Calculated properties

LiMnVF₆(110) slab (space group #102), outermost layer F, subsurface 2 F; r2SCAN+U; specific surface energy: 0.54 J/m^2
wurtzite zinc oxide (space group #186), Ag_{Zn}–In_{Zn} center; DFT-HSE06; binding energy E_b ((Ag_{Zn}-In_{Zn}) (q = +1) from Ag_{Zn} (q = 0) + In_{Zn} (q = +1), isolated defects minus complex): 0.15 eV; binding energy E_b ((Ag_{Zn}-In_{Zn}) (q = 0) from Ag_{Zn} (q = -1) + In_{Zn} (q = +1), isolated defects minus complex): 0.51 eV
ZnInGaO₄ (indium gallium zinc oxide) (space group #160), Bi_{Zn} defect; r2SCAN with HSE06 band edges (remark: further charges may be stable); N_unpaired (q = +3): 0.00; N_unpaired (q = +2): 1; N_unpaired (q = +1): 0.00
Zr₆N(0001) slab (space group #162), outermost layer 3 Zr, subsurface N; DFT-r2SCAN; tensile surface stress τ averaged over in-plane directions: 1.7 N/m
C₅H₄AgN₂O₆Re (space group #14); r2SCAN+rVV10; ΔH_f: -0.64 eV per atom
HgGa₄P₄Se(0001) slab (space group #160), outermost layer half a layer of Hg, subsurface Se, from the bulk band edges; DFT-HSE06; ionization potential (IP): 5.23 eV
Dy3CuGeSe7 (space group P63), Ge on Dy's site; r2SCAN with HSE06 band edges (remark: further charges may be stable; 4f levels left out); E(0/-) - E_VBM: 0.38 eV; E_CBM - E(0/-): 1.66 eV
cinnabar (mercury sulfide) (space group #154), (10-10) slab, outermost layer half a layer of S, subsurface Hg; r2SCAN+rVV10; displacement of surface sulfur atoms away from the middle of the slab: 0.08 Å
SrGa₂Te₄(001) slab (space group #66), outermost layer half a layer of Sr, subsurface Te, from the bulk band edges; DFT-HSE06; ionization potential (IP): 4.24 eV
CoPdMnAl (space group #225), random alloy; DFT-r2SCAN; ΔH_f: -0.55 eV per atom
CuMg(SeO₄)₂(001) slab (space group #14), outermost layer O, subsurface O, Se, O and O, from the bulk band edges; DFT-HSE06; EA: 7.01 eV
orthorhombic tantalum nickel selenide(021) slab, outermost layer Se, subsurface Se, Ta, Ni and Se; r2SCAN+rVV10; tensile surface stress τ averaged over in-plane directions: 0.3 N/m
MgMnV(PO₄)₂F₂(001) slab (space group #2), outermost layer half a layer of MgMn, subsurface O; DFT-r2SCAN; E_vac − E_F: 6.42 eV
BAs, C migration by the interstitial mechanism, zinc-blende, charge 0, unpaired electrons: 2; DFT-r2SCAN (remark: If the spin changes on the way, to 0 unpaired electrons, the barrier in r2SCAN could be as low as 0.84 eV; If the spin changes on the way, to 0 unpaired electrons, the barrier in HSE06 could be as low as 0.78 eV; this method missed its lab check); E_mig for diffusion in three dimensions: 1.03 eV
CsHoZnTe3 (space group Cmcm), Mg on Ho's site; r2SCAN+rVV10 with HSE06 band edges (remark: further charges may be stable); zero-phonon line (ZPL) for electron capture at q = 0: 1.79 eV; reorganisation energy λ for electron capture by a centre of charge 0: 0.78 eV; average phonon energy for electron capture in charge state 0: 14 meV; lower bound on the HR factor for electron capture at charge 0: 57.0; classical barrier for nonradiative electron capture in the 0 charge state: 0.32 eV; PL peak position for radiative electron capture by the 0 charge state: 1.01 eV
AgP15 (space group P-1), (001) surface, ending in P over 2 P, 2 P, P and P; r2SCAN+rVV10; displacement of surface phosphorus atoms away from the middle of the slab: 0.03 Å
Ca₄MgSi₂N₆ (space group #70), Vac_{Mg} defect, at the chemical potential limit most favorable to the defect; r2SCAN with HSE06 band edges; midgap formation energy: 2.05 eV
Cu0.625Ag0.375AlS2 (space group I-42d), random alloy; DFT-r2SCAN; cell volume per atom: 19.4 Å^3/atom
CsTmZnTe₃ (space group #63), Vac_{Te} defect, 8f lattice site located at 0, 0.38, 0.55; DFT-HSE06 (remark: further charges may be stable; 4f levels left out); E(2+/0) - E_VBM: 0.77 eV; E_CBM - E(2+/0): 1.32 eV
ordered W₀.₇₅Mo₀.₂₅S₂ (space group #187), Vac_{S} defect, Wyckoff position 2h (1/3, 2/3, 0.44), at the chemical potential limit that most favours the defect; r2SCAN+rVV10 with HSE06 band edges; midgap formation energy: 1.69 eV
Sc3Mg3Rh2 (space group P-62m), (0001) surface, ending in Mg3Rh2 over 3 Sc; DFT-r2SCAN; E_vac − E_F: 3.77 eV
BaSn(AsO4)2 (space group C2/m), (001) surface, ending in half a plane of Ba over O; DFT-r2SCAN; filled surface-state position with respect to the VB maximum: 0.11 eV; tensile surface stress τ averaged over in-plane directions: -0.5 N/m
MgZr₂O₅(100) slab (space group #63), outermost layer MgZr₂O₅, subsurface MgZr₂O₅, from the bulk band edges; DFT-r2SCAN; ionization potential (IP): 6.52 eV
LaTa₃O₉ (space group #11), Vac_{O} defect, 2e Wyckoff site, (x, y, z) = (0.08, 0.25, 0.99); DFT-HSE06 (remark: further charges may be stable; By its imaginary polar vibration the perfect crystal would distort at 0 K, and these numbers are for the undistorted form); E(2+/+) - E_VBM: 4.65 eV; E_CBM - E(2+/+): 0.00 eV; E(+/0) - E_VBM: 4.65 eV; E_CBM - E(+/0): 0.00 eV